RuAl [R-3m], under +1% of biaxial strain in the (111) plane
functional: DFT-PBE
average DOS within approximately ±0.4 eV of the Fermi level: 0.746 states/eV per atom

trigonal Sn2Ge3Si7 [No. 156], neutral vacancy on the Ge sublattice (V_Ge) (site 2 of 3), 36-atom cell
functional: DFT (LDA)
average DOS within approximately ±0.4 eV of the Fermi level: 0.221 states/eV per atom

hexagonal NbSnS2 [No. 194]
functional: DFT-r2SCAN
remark: doubtful
average DOS within approximately ±0.4 eV of the Fermi level: 0.321 states/eV per atom

PbGe [P3m1]
functional: optB88-vdW
average DOS within approximately ±0.4 eV of the Fermi level: 0.410 states/eV per atom